Crystal, Symmetry, Case, Theory, Remark, Result
ScCo, Pm-3m, "(110) surface, 13.0 Å film", r²SCAN, -, magnetization M 0.20 μB/atom
Cr1 Ir8, "I4/mmm, #139", -, HSE06, -, density of states within about 0.4 eV of the Fermi energy 0.681 states/eV per atom
In3Al2As4Sb, Imm2, -, r2SCAN+D3(BJ), -, calculated band gap 0.71 eV
W2Mo3Se10, -, sheet, LDA, -, E_vac − E_VBM 5.64 eV
Cu2O3, Fdd2, -, HSE06, -, calculated band gap 1.55 eV
Cu3 Sn1, "P63/mmc, #194", "ruthenium substitutional on copper (Ru_{Cu}), 1 in 18", PBEsol, -, density of states within about 0.4 eV of the Fermi energy 0.340 states/eV per atom
Ba2 Cl2 Ni1 O10 Te4, "P-1, #2", "neutral missing oxygen atom (V_{O}) (site 1 of 5), 38-atom cell", r²SCAN, -, total spin moment per cell 4 μB; largest local spin magnetic moment μ_spin 1.647 μB
Pt4 Si3 Sr2, "C2, #5", "neutral antisite silicon on the platinum sublattice (Si_{Pt}) (3-fold site), 36-atom cell, from the pure elements", LDA, doubtful: it includes the strain energy of another functional's geometry, formation energy E_f 0.97 eV
L12 TiPt3, "Pm-3m, #221", -, OFR2, -, calculated band gap 0.00 eV
Ag2 Al4 Cu1, "Imm2, #44", "(010) slab, 9.6 Å film", r²SCAN, doubtful: the cell's symmetry or starting geometry may have kept it from a lower structure, nearest-neighbor distance averaged over all atoms 2.647 Å; slab thickness between the outermost nuclei 8.300 Å; shortest interatomic contact 2.530 Å
Au3 Cu1 In1, "P21/c, #14", "(001) slab, 12.5 Å film", HSE06, -, calculated band gap 0.00 eV
Ru2Co3, Immm, "(001) surface, 12.6 Å film", r2SCAN+rVV10, -, calculated band gap 0.00 eV